Q: What does r2SCAN give for a free-standing (11-20) slab, 1.23 nm thick, of Cu<sub>2</sub>Al<sub>3</sub> in No. 164 (6-atomic-layer-thick film) (remark: not checked against measurements)?
A: The excess energy over the bulk crystal (0 K) is 0.159 eV/atom and the excess energy per nominal surface area (0 K) is 1.08 J/m².

Q: What does LDA give for the polar Pca2₁ phase of Hf<sub>0.75</sub>Zr<sub>0.25</sub>O<sub>2</sub> with 6.25 cat.% Al and compensating vacancies on 1.56% of O sites (relaxed lattice parameters and positions (zero stress), one Hf<sub>23</sub>Zr<sub>7</sub>Al<sub>2</sub>O<sub>63</sub> SQS, no configurational averaging) (remark: not checked against measurements)?
A: The mean optical permittivity is 5.13.